Computed values

According to r2SCAN+rVV10, interstitial Ru in Ge4Se3S in P-1 (an ordered alloy) (remark: this charge state isn't settled) has a Q_Bader(Ru), q = 0 of -0.04 e.